Crystal  Space group  Case  Functional  Remark  Result  measured
Ag3In  P-3m1  -1.2% biaxial strain in the (0001) plane  r2SCAN  without LO-TO splitting  ω_max(Γ) 160 cm⁻¹  -
Si  C2/m  -0.8% biaxial strain in the (001) plane  r2SCANh  -  calculated energy band gap 0.89 eV  unstrained Si (phase not stated): band gap = 1.12 eV (near room temperature)
monoclinic Ga2Si2O7  C2/c  -  revPBE  doubtful: it includes the strain energy of another functional's geometry  E_form -2.17 eV atom⁻¹  -
trigonal ordered In0.5Sc0.5N  P3m1  +2% biaxial strain in (0001), no Poisson relaxation  GW (G₀W₀@PBE)  -  calculated energy band gap 1.92 eV  -
rhombohedral lanthanum ferrite  -  spin-unpolarized  WC  doubtful: it includes the strain energy of another functional's geometry  ΔE relative to the FM-initialized calculation 563.5 meV per Fe atom  -
tetragonal AuBS2  I-42d  -  PBE0@PBE  -  calculated smallest valence-to-conduction band gap at the same k-point 3.221 eV  -
tetragonal Au3La  P4/mmm  -  PBEsol  -  DOS near EF (about ±0.2 eV) 0.461 states/eV per atom; average electron speed at the Fermi level 6.292 10⁵ m/s; Hill shear modulus 19.10 GPa; isotropic Young's modulus in the Voigt–Reuss–Hill (VRH) scheme 54.04 GPa; elastic stiffness c11 127.3 GPa; elastic stiffness c12 92.35 GPa  -
Zn2SSe  R3m  +1.6% uniaxial strain along [0001]  PBEsol  -  cell volume per atom 21.0 A^3/atom  -
In3GaO6  R3  -1.2% biaxial strain in the (0001) plane  PET-OMAD-S (machine-learned potential)  -  cell volume per atom 11.8 A^3/atom  -
hexagonal Pd2IrNiGe2  P-6m2  -  PBEsol  -  crystallographic density Dx 12.14 g cm⁻³; mean NN distance 2.489 Å; lattice parameter along the a axis 4.160 Å; lattice parameter c 5.560 Å; ⟨d⟩ from the Ir site to its 3 NNs 2.402 Å  -
trigonal InAl2P3  P3m1  -  SevenNet-l3i5 (machine-learned potential)  -  cell volume per atom 22.5 A^3/atom  -
NiAg  R-3m  +1.5% uniaxial strain along [0001]  PBEsol  doubtful  DOS near EF (about ±0.2 eV) 1.022 states/eV per atom  -